Simulation summary

HfFePd₆ [#123], at the lattice parameters of HfTiPd₆ / DFT-HSE06 / theoretical electronic band gap 0.00 eV
SrPb₂SnTe₃S [#6], [100] axis strained uniaxially by -2% / B3LYP / theoretical min. direct gap 1.761 eV
SnGeSi₃ [#44] / PET-OMat-S (machine-learned potential) / Θ_D (elastic) 388.3 K
MoIr₃ [#63] / DFT-HSE06 / theoretical electronic band gap 0.00 eV